[r2SCAN meta-GGA] tetragonal MnTi3N4 [I4/mmm, No. 139]: calculated density = 5.60 g/cm^3, cohesive energy = 6.15 eV per atom, density of states at the Fermi level = 0.40 per eV per atom
[r2SCAN meta-GGA] Zr2BAs [R-3m]: calculated density = 6.40 g/cm^3, energy relative to competing phases = 142 meV/atom, cohesive energy = 6.12 eV per atom, density of states at the Fermi level = 0.20 per eV per atom
[r2SCAN meta-GGA] orthorhombic ZrIr [Cmcm, No. 63]: calculated density = 12.93 g/cm^3, energy relative to competing phases = 32 meV/atom, cohesive energy = 7.35 eV per atom, density of states at the Fermi level = 0.64 per eV per atom
[r2SCAN meta-GGA] monoclinic KC2N3 [C2, No. 5]: calculated density = 1.57 g/cm^3, energy relative to competing phases = 137 meV/atom, cohesive energy = 5.19 eV per atom
[HSE06 hybrid DFT] Sm2MnTiO6 [P21/c]: calculated density = 6.86 g/cm^3, energy relative to competing phases = 16 meV/atom
[r2SCAN+rVV10] Sr2N [R-3m]: calculated density = 3.57 g/cm^3, energy relative to competing phases = -94 meV/atom, cohesive energy = 3.62 eV per atom, density of states at the Fermi level = 0.29 per eV per atom [expt.: density 3.547 g/cm³ (X-ray)]
[r2SCAN meta-GGA] Sc2TcO5 [C2/c]: calculated density = 4.72 g/cm^3, energy relative to competing phases = 33 meV/atom, cohesive energy = 6.57 eV per atom
[r2SCAN meta-GGA] tetragonal MnIn3P4 [I-42m, No. 121]: calculated density = 4.45 g/cm^3, energy relative to competing phases = 119 meV/atom, cohesive energy = 3.30 eV per atom, density of states at the Fermi level = 0.32 per eV per atom
[r2SCAN meta-GGA] hexagonal Ta3Cr3BP2 [P-62m, No. 189]: calculated density = 11.36 g/cm^3, energy relative to competing phases = 47 meV/atom, cohesive energy = 5.87 eV per atom, density of states at the Fermi level = 0.17 per eV per atom
[r2SCAN meta-GGA] K2NiF4-type Rb2MgF4 [I4/mmm]: calculated density = 3.98 g/cm^3, energy relative to competing phases = -9 meV/atom, cohesive energy = 4.33 eV per atom
[r2SCAN meta-GGA] rhombohedral Sr2Ni3Te2O12 [R3, No. 146]: calculated density = 5.22 g/cm^3, energy relative to competing phases = -7 meV/atom, cohesive energy = 4.62 eV per atom, density of states at the Fermi level = 0.35 per eV per atom
[r2SCAN+D4] orthorhombic PH4Cl3 [Cmc2_1, No. 36]: calculated density = 1.80 g/cm^3, energy relative to competing phases = 8 meV/atom